Simulation summary

According to hybrid DFT (HSE06), Si-site vanadium adjacent to Si-site P in 4H-carborundum (4H polytype, charge 0, spin 1, on the quasi-cubic site of Si and the quasi-cubic site of Si, about C1 symmetry, nucleus: Si with 4 C at 1.83 to 1.93 Å, 3.08 Å from the atom with the most spin) (remark: the isotropic part lacks core polarization) has a principal ²⁹Si hyperfine value (smallest in size) of -15.9 MHz, a principal ²⁹Si hyperfine value (middle in size) of -16.1 MHz and a principal ²⁹Si hyperfine value (largest in size) of -18.3 MHz.
At the CCSD(T)//ωB97X-D3(BJ) level, the gas-phase dissociative electron attachment e⁻ + Sc(NH2)(OEt)2 → Sc(OEt)2⁻ + NH2 (remark: not checked against measurements) shows a thermochemical threshold energy at 0 K of 3.46 eV.